First-principles data

1. diffusion of the pair of substitutional W and a vacancy on Al sites along the (112)[1-10] symmetric tilt grain boundary in θ-CuAl2: DFT-r2SCAN (remark: not checked against measurements; the defect's lowest form includes an antisite, and might come apart) defect formation energy at the boundary minus that of the same defect in bulk CuAl2 -1.25 eV